DFT results

With DFT (r2SCAN), we obtain for an O vacancy with added 2 H near the interface of amorphous HfO2 on amorphous InGaZn4O7 (1.8 Å into the amorphous HfO2 from interface 1) (remark: one site in one model; one charge is only metastable; the same calculation in HSE06 missed its lab check) a (+2/0) charge transition level above the VBM of amorphous InGaZn4O7 of 2.45 eV.
With TASK, we obtain for V_O with added N near the a-Al2O3/a-InGaZn4O7 interface (in the amorphous Al2O3, 0.2 Å away from interface 1) (remark: one site in one model; the glass itself may hold the carrier; includes a wider rearrangement of the stack; the same calculation in HSE06 missed its lab check) a (+2/+1) charge transition level above the VBM of amorphous InGaZn4O7 of 0.28 eV.